{"formula": "TiCr2", "sg": "Fd-3m", "case": "(110) top surface, current in that plane and perpendicular to [1-10], single crystal with fully diffuse surfaces", "xc": "r2SCAN + a Boltzmann size-effect model", "remark": "not checked against measurements; its bulk resistivity comes from a calculation that missed its lab check", "square-wire resistivity at 295 K and 5 nm linewidth [μΩ-cm]": 40.5, "square-wire resistivity at 295 K and 10 nm linewidth [μΩ-cm]": 27.6, "square-wire resistivity at 295 K and 20 nm linewidth [μΩ-cm]": 20.8}
{"formula": "a-In-Zn-O (cation ratio In:Zn = 1:1)", "case": "O atom (of those within 4 Å) whose 1s level changes most at an O vacancy holding two H (charge 0)", "xc": "HSE06 ΔSCF on r2SCAN geometries", "remark": "not checked against measurements; a learned potential made the glass; some sites include a lasting rearrangement of the glass", "O 1s BE shift vs. the defect-free film's O mean (average of 4 sites) [eV]": 0.10, "lowest O 1s core-level shift among 4 sites, relative to the mean O 1s binding energy of the defect-free film [eV]": -0.16, "highest of 4 site-resolved oxygen 1s binding-energy shifts, with the oxygen mean in the defect-free film taken as zero [eV]": 0.44, "intersite spread in the chemical shift of the O 1s photoelectron binding energy (1σ, 4 sites) [eV]": 0.25}
{"formula": "Ti2N (dititanium nitride)", "sg": "P42/mnm, tetragonal", "case": "W_Ti, Δμ_i ≤ 0 and vacancy E_f ≥ 0 as the only bounds on the rich limits, no limits from other compounds", "xc": "PBEsol on r2SCAN geometries", "remark": "not checked against measurements", "W impurity formation energy in the Ti-rich limit, referenced to bulk W [eV]": 1.45, "W impurity formation energy in the N-rich limit, referenced to bulk W [eV]": -0.76}
{"formula": "acetone adsorbed on hydroxylated anatase TiO2(001), with 4.7 terminal OH per nm²", "case": "coverage 0.78 per nm², reacted: C3H7O2 (with OH from the surface, on Ti)", "xc": "HSE06-D3//r2SCAN+rVV10", "remark": "not checked against measurements; the real surface's reconstruction is left out; other products may be lower", "adsorption energy of the reacted state relative to the gas-phase molecule (negative if exothermic) [eV]": -0.95}
{"formula": "monoclinic hafnium dioxide", "sg": "P21/c, monoclinic", "case": "W_Hf-O_i pair, most favourable atomic arrangement for each defect charge", "xc": "r2SCAN", "remark": "the supercell may bias an open shell's anisotropy; not checked against measurements", "lowest principal value of the elastic dipole tensor for q = -1, E_F = E_VBM (positive = expansive) [eV]": -8.7, "elastic dipole tensor, middle principal component, q = -1, E_F at VBM, positive if the defect expands the lattice [eV]": -3.6, "highest elastic dipole principal value for the defect with charge -1, Fermi level at the top of the valence band (expansion positive) [eV]": 3.2}
{"formula": "amorphous InGaZnO4", "case": "H atom (neighbours Zn at 1.69 Å (which has 3 O), Zn at 1.70 Å (2 O); nearest O at 2.85 and 2.89 Å) at an O vacancy holding two H (charge 0; as two H on metals; the missing O was bonded to 1 Ga and 2 Zn; nearest metals Zn at 1.5 Å, Zn at 2.7 Å, Zn at 2.8 Å, Zn at 3.5 Å and Ga at 3.5 Å)", "xc": "HSE06 on r2SCAN geometries", "remark": "such values missed their lab check, which had only other elements; a learned potential made the glass; the structure isn't a minimum in HSE06; includes a lasting rearrangement of the glass", "²H quadrupole coupling constant C_Q [MHz]": 0.088, "quadrupolar asymmetry parameter η_Q": 0.01}
{"formula": "aqueous oxidation of the Si-H bond of Si(AsH2)(SiH3)(OH)-H (a cluster model of silicon with arsenic) by HO2⁻", "case": "stepwise oxidative pathway, 1 M etchant, 3 added explicit waters", "xc": "PBE0-D3(BJ)/SMD//B3LYP-D4", "remark": "this method missed its lab check", "Gibbs energy change ΔG for forming the prereaction complex from the separated reactants at 25 °C [kJ/mol]": -16.0, "Gibbs free energy change at 25 °C from the separated reactants to transition state 1 (Si-O bond-forming step) [kJ/mol]": 22.7, "Gibbs free energy of the intermediate (adduct) relative to the separated reactants at 25 °C [kJ/mol]": -4.1, "Gibbs free energy of TS2 (H–O bond formation, Si–H and O–O bond cleavage) relative to the separated reactants at 25 °C [kJ/mol]": 48.0, "free energy of the product complex with respect to the isolated reactants at 25 °C [kJ/mol]": -449.2}
{"formula": "beta-Ga2O3", "sg": "C2/m", "case": "As on O's site, on the O site with 4 Ga neighbours at a mean 2.01 Å, net spin 0 μB at charge +3 and 1 μB at charge +2, in a metastable form at charge +2", "xc": "DD-r2SCAN", "remark": "it has rearranged away from the named sites; one charge is never the lowest (negative U); such values missed their lab check", "energy released on relaxing charge state +3 from the equilibrium geometry of charge state +2 to its own [eV]": 2.05, "dimensionless Huang–Rhys coupling constant S for the defect relaxing in charge state +3 from its charge +2 geometry": 57, "1D effective phonon energy ħΩ, charge +3, +3/+2 CCD [meV]": 33, "1D effective phonon energy ħΩ, charge +2, +3/+2 CCD [meV]": 35}